Calculations on RaPb2Cl6 (P-3m1) with DD-r2SCANH with spin-orbit coupling yield a smallest vertical gap relative to the band gap Eg, both from DD-r2SCANH of 0.22 eV.
With DD-r2SCANH with spin-orbit coupling, we obtain for KMg2Zn2P3 (#166) a smallest vertical gap relative to the band gap Eg, both from DD-r2SCANH of 0.00 eV.
Calculations on Ca2WO5 (#14) with DD-r2SCANH with spin-orbit coupling yield a smallest vertical gap relative to the band gap Eg, both from DD-r2SCANH of 0.04 eV.
Calculations on RbAg2PS4 (#121) with DD-r2SCANH with spin-orbit coupling yield a smallest vertical gap relative to the band gap Eg, both from DD-r2SCANH of 0.41 eV.
Calculations on Na2CuP (#63) with DD-r2SCANH with spin-orbit coupling yield a smallest vertical gap relative to the band gap Eg, both from DD-r2SCANH of 0.20 eV.
With DD-r2SCANH with spin-orbit coupling, we obtain for Ba2BiPaO6 (#148) a smallest vertical gap relative to the band gap Eg, both from DD-r2SCANH of 0.19 eV.
With DD-r2SCANH with spin-orbit coupling, we obtain for Ca2IClF2 (#99) a smallest vertical gap relative to the band gap Eg, both from DD-r2SCANH of 0.00 eV.
Calculations on Li7Ge2VO10 (#8) with DD-r2SCANH with spin-orbit coupling yield a smallest vertical gap relative to the band gap Eg, both from DD-r2SCANH of 0.07 eV.
Calculations on low-temperature germanium disulphide (#43) with DD-r2SCANH with spin-orbit coupling yield a smallest vertical gap relative to the band gap Eg, both from DD-r2SCANH of 0.07 eV.
With DD-r2SCANH with spin-orbit coupling, we obtain for calcium bromide chloride (#31) a smallest vertical gap relative to the band gap Eg, both from DD-r2SCANH of 0.00 eV.
With DD-r2SCANH with spin-orbit coupling, we obtain for BeAl3ZrO3(BO3)3 (#155) a smallest vertical gap relative to the band gap Eg, both from DD-r2SCANH of 0.08 eV.
With DD-r2SCANH with spin-orbit coupling, we obtain for LiNbO3-type zinc metatitanate (#161) a smallest vertical gap relative to the band gap Eg, both from DD-r2SCANH of 0.07 eV.
Calculations on cadmium dibromide (#186) with DD-r2SCANH with spin-orbit coupling yield a smallest vertical gap relative to the band gap Eg, both from DD-r2SCANH of 0.00 eV.
Calculations on LiSb3O8 (P21/c) with DD-r2SCANH with spin-orbit coupling yield a smallest vertical gap relative to the band gap Eg, both from DD-r2SCANH of 0.00 eV.
With DD-r2SCANH with spin-orbit coupling, we obtain for beta-plumbous oxide a smallest vertical gap relative to the band gap Eg, both from DD-r2SCANH of 0.22 eV.
Calculations on TlHF2 (#140) with DD-r2SCANH with spin-orbit coupling yield a smallest vertical gap relative to the band gap Eg, both from DD-r2SCANH of 0.10 eV.
Calculations on NaIrS2 (#227) with DD-r2SCANH with spin-orbit coupling yield a smallest vertical gap relative to the band gap Eg, both from DD-r2SCANH of 0.01 eV.
With DD-r2SCANH with spin-orbit coupling, we obtain for CsInBr3 (#225) a smallest vertical gap relative to the band gap Eg, both from DD-r2SCANH of 0.74 eV.
With DD-r2SCANH with spin-orbit coupling, we obtain for spinel CdGa2O4 (Fd-3m) a smallest vertical gap relative to the band gap Eg, both from DD-r2SCANH of 0.08 eV.
With DD-r2SCANH with spin-orbit coupling, we obtain for LiGaSi2N4 (#7) a smallest vertical gap relative to the band gap Eg, both from DD-r2SCANH of 0.22 eV.
With DD-r2SCANH with spin-orbit coupling, we obtain for Sr2BiTaO6 (#12) a smallest vertical gap relative to the band gap Eg, both from DD-r2SCANH of 0.17 eV.
Calculations on B1 lithium chloride with DD-r2SCANH yield a smallest vertical gap relative to the band gap Eg, both from DD-r2SCANH of 0.00 eV.
With DD-r2SCANH with spin-orbit coupling, we obtain for NaTaKr2F6 (#225) a smallest vertical gap relative to the band gap Eg, both from DD-r2SCANH of 0.00 eV.
With DD-r2SCANH with spin-orbit coupling, we obtain for BaSrNH (#156) a smallest vertical gap relative to the band gap Eg, both from DD-r2SCANH of 0.16 eV.